DFT results

According to r2SCAN+rVV10, monoclinic HfO₂ (P21/c) (-2% biaxial strain relative to the polar phase's (011) plane, lowest-energy orientation for this phase) has a mean Bader net atomic charge on hafnium of 2.73 e and a mean Bader net atomic charge on oxygen of -1.36 e.